WGe2 (110) [I4/mmm], d_slab = 14.0 Å | PBE | work function: 4.32 eV
AgAl4 [R-3m], (10-11) surface, 7.5 Å film | PBEsol | work function: 4.32 eV
NiIn2 [I4/mcm], (101) surface, 10.5 Å film | PBE | work function: 4.17 eV
Hg2K, (110) surface slab, approx. thickness 9 Å, Ag instead of the outermost Hg | WC | work function: 2.95 eV
CoPtO2 (11-20) [R-3m], d_slab = 7.0 Å | PBE+U | work function: 4.41 eV
PdTiSi2 (010) [Pmc21], d_slab = 9.5 Å | WC | work function: 4.60 eV
Li7Sn2 [Cmmm], (100) surface, 9.7 Å film | PBE | work function: 2.44 eV
Sn2GeSi [Cm], (010) surface, 11.0 Å film | r²SCAN+rVV10 | work function: 4.20 eV